Computed values

compound	system	theory	remark	result
bare Mo(110)	reaction MoOCl4 → MoOCl4* (between the inhibitors) at a full inhibitor layer of butanal (bound by butanal → C4H7O* + ½ H2; 5.9 per nm²), less one molecule per cell,, 1.54 nm² cell	r2SCAN+rVV10	not checked against measurements; other bonds change too	reaction energy (from the separated reactants to the adsorbed products) -2.78 eV
reaction of adsorbed RhF with adsorbed H to give adsorbed Rh and adsorbed HF on Al/Rh-terminated RhAl(110)	-	optB88-vdW//rev-vdW-DF2	this method puts whole depositions too far uphill	reaction energy (each species adsorbed separately) 0.51 eV
CH₃CHC_ad → CH₂CHC_ad + H_ad on δ-Ni₂Si (100) (Ni-terminated, axes b < a < c)	-	optB88-vdW//rev-vdW-DF2	not checked against measurements	reaction energy (each species adsorbed separately) 0.34 eV
reaction SiO* → O* + Si* on Mo/Si-terminated tetragonal MoSi2(110)	-	optB88-vdW//rev-vdW-DF2	not checked against measurements	reaction energy (each species adsorbed separately) -0.44 eV
dissociation of adsorbed AlH(CH₂CHCH₂) into adsorbed Al(CH₂CHCH₂) and H on the Al/Co-terminated CoAl(110) surface	-	rev-vdW-DF2	this method puts whole depositions too far uphill	reaction energy (each species adsorbed separately) -0.51 eV
GaAs(110) surface without adsorbates	reaction Be (adatom) + Ga (top layer) → Be (top layer) + Ga (adatom) (an adatom's exchange into the top layer), 1.35 nm² cell	r2SCAN+rVV10	not checked against measurements	reaction energy -0.71 eV
amorphous SiO₂ surface bearing 4.1 OH groups per nm²	reaction [CHO2]* + MoCl5 → Cl* + [CHO2]MoCl4 at a full inhibitor layer of HCOOH (bound by HCOOH + OH* → CHO2* + H2O; 4.1 per nm²), less one molecule per cell,, 1.45 nm² cell	HSE06-D3(BJ)//r2SCAN+rVV10	not checked against measurements; one patch of a glass that a learned potential made; the separated products may be too high; the slab has a lower form	reaction energy (from the separated reactants to the separated products) 0.31 eV
amorphous Ta2O5 with 4.7 OH per nm²	reaction HfI4 → HfI3* + I*, 1.27 nm² cell	rev-vdW-DF2//r2SCAN+rVV10	not checked against measurements; one patch of a glass that a learned potential made; the slab has a lower form	reaction energy (from the separated reactants to the adsorbed products, with the surface annealed) -1.70 eV
wurtzite-phase ZnO(0001) hydroxylated to a coverage of 5.6 bridge-bonded OH per nm²	reaction HfCl4 → HfCl3* + Cl*, 1.08 nm² cell	HSE06-D3(BJ)//r2SCAN+rVV10	not checked against measurements; the polar slab has an unscreened field	reaction energy (from the separated reactants to the adsorbed products) -3.81 eV
amorphous AlN	reaction Al-N + HF → Al-F + H-N of one molecule with one Al-N bond, at one 1.9 Å bond picked as typical, with the attacked Al bonded to 4 N, and the leaving N to 4 Al at angles of 112°, 116° and 121° to the bond	r2SCAN on r2SCAN+rVV10 geometries	the same calculation in r2SCAN+rVV10 missed its lab check on reaction energies; a learned potential made the glass; other bonds change too; the search is unsure in glasses with a metal; the molecule falls apart with no barrier; the attacked bond doesn't fully break	reaction energy (from the free gas and the empty glass, negative if favourable) 0.42 eV
(2×1) Ge(100) with one hydrogen atom chemisorbed on each atom of the surface dimers	etch step (*Ge)GeF3 + H2O(g) → *GeH + GeF3(OH)(g) (H2O breaking the last Ge-Ge back bond; once the site has reacted with 2 HF), 1.28 nm² cell	HSE06-D3(BJ)//r2SCAN+rVV10 with a ωB97M-V cluster correction	not checked against measurements; may include the relief of strain in an etched pit	reaction energy (from the separated reactants to the separated products) 0.56 eV; reaction energy (from the separated reactants to the adsorbed products, before desorption) 0.09 eV; desorption energy of the gaseous product 0.47 eV
dissociation of adsorbed Ru(CH₃) into adsorbed Ru(CH₂) and H on Ru(0001)	-	r2SCAN+rVV10//rev-vdW-DF2	this method puts whole depositions too far uphill	reaction energy (each species adsorbed separately) -0.16 eV
amorphous Si₃N₄ with surface densities of 4.3 NH₂ and 4.3 NH per nm²	reaction [C2H3O2]* + MoOF4 → F* + [C2H3O2]MoOF3 at a full inhibitor layer of acetic acid (bound by AcOH + NH2* → C2H3O2* + NH3; 4.3 per nm²), 1.16 nm² cell	r2SCAN+rVV10	not checked against measurements; its edge-sharing tetrahedra may be unusually reactive; one patch of a glass that a learned potential made; the slab has a lower form	reaction energy (from the separated reactants to the separated products) -0.22 eV
dissociation of adsorbed CCHCHCCCH₂CC into adsorbed CCHCHCCCHCC and H on Ir(211)	-	RPBE//rev-vdW-DF2	not checked against measurements	reaction energy (each species adsorbed separately) 0.23 eV
reaction Ir(Me-amd)(CO)* → Ir(Me-amd)* + CO* on Si-terminated IrSi(011) (axes b < a < c)	Me-amd: N,N'-dimethylacetamidinate	r2SCAN+rVV10//rev-vdW-DF2	this method puts whole depositions too far uphill	reaction energy (each species adsorbed separately) 0.63 eV
reaction Ni(dmap)2* → Ni(CH3N(CH3)CH2C(CH3)O)(dmap)* + H* on Al/Ni-terminated NiAl(110)	dmap: 1-dimethylamino-2-propoxide	r2SCAN+rVV10//rev-vdW-DF2	this method puts whole depositions too far uphill	reaction energy (each species adsorbed separately) -0.41 eV